Calculated properties

ωB97M-V/SMD//B3LYP-D4 with 12 explicit outer waters run on aqueous equilibrium [Sb(OH)4]⁻ + C6H6O2 ⇌ [Sb(C6H4O2)(OH)2]⁻ + 2 H2O, ligand, in any protonation state: catecholate (remark: not checked against measurements, and ωB97M-V/SMD's mean absolute error on binding constants is 1.8 log units) finished: log K_eq at 25 °C = 8.8, ΔG°_rxn(25 °C) = -50.0 kJ mol⁻¹
LC-ωPBE-D3(BJ)/SMD//B3LYP-D4 with no outer waters run on 1:1 complex formation in water (WO(C2O4)(OH)2(H2O) + C2H2O4 ⇄ WO2(C2HO4)(C2H2O4)(OH)(H2O)), ligand, in any protonation state: oxalate (remark: not checked against measurements, and ωB97M-V/SMD's mean absolute error on binding constants is 8.1 log units) finished: log K_eq at 25 °C = -7.8
LC-ωPBE-D3(BJ)/SMD//B3LYP-D4 with no outer waters run on [VO(OH)3](aq) + C6H6O2(aq) = [VO(C6H5O2)(OH)2](aq) + H2O, ligand, in any protonation state: catecholate (remark: not checked against measurements, and ωB97M-V/SMD's mean absolute error on binding constants is 8.1 log units) finished: log K_eq at 25 °C = -1.7
ωB97M-V/SMD//B3LYP-D4 with no outer waters run on [WO(OH)3(H2O)2](aq) + HF(aq) = [WOF(OH)2(H2O)2](aq) + H2O (remark: not checked against measurements, and ωB97M-V/SMD's mean absolute error on binding constants is 8.1 log units) finished: log K_eq at 25 °C = 7.9, ΔG°_rxn(25 °C) = -45.3 kJ mol⁻¹